{"formula": "ScTiIrNi", "sg": "F-43m", "xc": "r²SCAN", "cell length a [Å]": 6.235, "ρ_calc [g/cm^3]": 9.420, "average nearest-neighbour interatomic distance [Å]": 2.700, "minimum interatomic distance [Å]": 2.700}
{"formula": "orthorhombic silicon diselenide", "case": "ruthenium-for-silicon substitution, substituted fraction x = 1/12", "xc": "r²SCAN+D3(BJ)", "cell length a [Å]": 5.848, "lattice constant b [Å]": 9.764, "c [Å]": 5.909, "average distance from the impurity site to the 4 nearest atoms [Å]": 2.357, "change in average atomic volume [%]": 0.301}
{"formula": "HfZr3N2", "sg": "P-3m1", "xc": "r²SCAN", "cell length a [Å]": 6.540, "c [Å]": 5.238}
{"formula": "C40 CrSi2", "sg": "P6222", "case": "V substituting for Si, 1 in 18", "xc": "r²SCAN", "cell length a [Å]": 4.391, "c [Å]": 6.323, "average distance from the impurity site to the 10 nearest atoms [Å]": 2.522, "change in average atomic volume [%]": 1.179}
{"formula": "Cu3AsS4", "sg": "I-42m", "case": "Mn substituting for Cu (site 1 of 2), 1 in 12", "xc": "r²SCAN", "cell length a [Å]": 5.300, "c [Å]": 10.52, "average distance from the impurity site to the 4 nearest atoms [Å]": 2.377, "change in average atomic volume [%]": 1.976}
{"formula": "Nb11W", "sg": "Immm", "xc": "r²SCAN", "cell length a [Å]": 4.643, "lattice constant b [Å]": 9.302, "c [Å]": 9.898, "ρ_calc [g/cm^3]": 9.368, "average nearest-neighbour interatomic distance [Å]": 2.821, "minimum interatomic distance [Å]": 2.805}
{"formula": "Au2AgZn", "case": "(110) surface slab, ≈10-Å-thick layer", "xc": "PBEsol", "cell length a [Å]": 4.217, "lattice constant b [Å]": 7.220, "average nearest-neighbour interatomic distance [Å]": 2.687, "thickness d from the bottommost to the topmost atom [Å]": 8.775}
{"formula": "Ba3Nb2S7", "sg": "I4/mmm", "case": "antimony-for-niobium substitution, substituted fraction x = 1/4", "xc": "r²SCAN", "cell length a [Å]": 4.874, "c [Å]": 26.26, "average distance from the impurity site to the 6 nearest atoms [Å]": 2.662, "change in average atomic volume [%]": 4.205}